Simulation summary

Within PBE+D3, GaB2As3 (100) [No. 44] (3.6 Å thick film) is found to have an EA of 3.89 eV.

Within HSE06@PBE, a neutral aluminum vacancy (4-fold site) in a sheet of H2Al2SO3 (32 atoms/cell) is found to have an EA of 5.81 eV.